Calculated properties

cubic InAs(110)/cubic CdSe(110) by HSE (remark: this method missed its lab check) => conduction band discontinuity ΔEc (positive if higher in InAs) -0.25 eV
interface between Ir2Si and N-terminated diamond(001) by r²SCAN => interfacial energy γ 3.67 J/m²
interface between Re and AlGaAs2(110) by r²SCAN => interfacial energy γ 1.78 J/m²
interface between C49-TiSi2 and H-terminated diamond(001) by r2SCAN with HSE06 band edges (remark: this method failed its lab check) => n-type Schottky barrier 4.38 eV, p-type Schottky barrier 0.91 eV
Rh(001) bonded to polar orthorhombic hafnia-structured ZrO2(210) by r2SCAN+rVV10 (remark: this method failed a lab check: a work of adhesion's change between two substrates) => work of separation W_sep 1.73 J/m², work of adhesion (capped at twice the metal surface energy) 1.73 J/m², wetting angle θ 116 deg
stannite Ag2ZnSnS4(001)/cubic K2Pt(110) by r2SCAN+rVV10 with HSE06 band edges => valence band discontinuity ΔEv (positive if higher in Ag2ZnSnS4) -0.76 eV, conduction band discontinuity ΔEc (positive if higher in Ag2ZnSnS4) -1.26 eV
tetragonal CuGaS2(103)/tetragonal CuInS2(103) by r2SCAN+rVV10 => ideal work of separation 1.76 J/m², min. cross-interface atomic distance 2.30 Å, interface dipole -0.21 eV
Pnma SrY2O4(100) on R-3 CrGeTe3(0001) by r2SCAN+rVV10 => work of separation W_sep 0.33 J/m², smallest cross-interface atomic separation 3.30 Å, interface dipole -0.55 eV
1L-MoTe2 contacted by Sc(0001) by r2SCAN+rVV10 => unrelaxed separation energy per unit area 1.546 J/m², out-of-plane spacing between the 2D layer and the electrode 2.574 Å, WF of the contact 3.476 eV, change in vacuum level upon adsorption of the 2D material 0.744 eV
interface between ErGa3 and InP(110) by r²SCAN => interfacial energy γ 0.20 J/m²
β-Ta2N(10-10) deposited on tetragonal HfO2(001) by r2SCAN+rVV10 with HSE06 band edges (remark: this method failed a lab check: a barrier's change between two metals on one substrate) => n-type Schottky barrier 2.03 eV, p-type Schottky barrier 4.28 eV
interface between Eu and InP(001) by r²SCAN => interfacial energy γ -3.28 J/m²
interface between VAu2 and InAlAs2(001) by r2SCAN with HSE06 band edges (remark: this method failed its lab check) => n-type Schottky barrier 0.71 eV, p-type Schottky barrier 0.65 eV
I-42d CdSnP2(100) on I41/amd BaCu2O2(001) by r2SCAN+rVV10 with HSE06 band edges => valence band discontinuity ΔEv (positive if higher in CdSnP2) 0.34 eV, conduction band discontinuity ΔEc (positive if higher in CdSnP2) -1.04 eV
hexagonal Pd2Si(0001)/trigonal ZrSe2(0001) by r2SCAN+rVV10 (remark: this method failed a lab check: work of separation) => work of separation W_sep 1.07 J/m²
interface between Nb4N5 and SiGe(001) by r²SCAN => interfacial energy γ 1.66 J/m²